DFT results

Crystal  Method  Remark  E_f (vs. Mo(s), CH4(g), NH3(g), H2(g)) [eV]
MoCpN adsorbed on Mo(111)  rev-vdW-DF2  this method missed its lab check  2.97